Within DFT (r2SCAN), LaRhTl (P-62m, hexagonal) is found to have a number of 6s electrons per thallium atom in filled states of 1.3, a band center ε_6s − E_F of occupied Tl states of -6.92 eV, a number of 6p electrons per thallium atom in filled states of 1.8 and a band center ε_6p − E_F of occupied Tl states of -2.18 eV.
C9H5ClFNO2S (P2_1/c, monoclinic) was studied in r2SCAN+rVV10, where its main component V_zz of the EFG tensor at F equals 28.0 ×10²¹ V/m² and its (V_xx − V_yy)/V_zz at the F site equals 0.17.